Crystal	Space group	System	Method	Result
K6InTe4Cl	P63mc	I substituting for Te (4-fold site), 1 in 8	r²SCAN+D3(BJ)-ATM	cell spin magnetic moment 1 μ_B; max. atomic spin moment ms 0.248 μ_B
AuGeLaZn₂	I4mm, tetragonal	-	PBEsol+D3	N(E) within ~0.2 eV of EF 0.415 states/eV per atom
C₄CoHgN₄Se₄	P1, triclinic	nitrogen-site phosphorus, on 1 of 8 sublattice sites	PBEsol+DMFT	maximum dynamically screened moment of a d shell in the paramagnetic state 2.752 μ_B; maximum instantaneous local moment of a d shell 2.813 μ_B
Ca2CdSbBi	Cmc21	-	PET-OMat-S (machine-learned potential)	volume 31.0 A^3/atom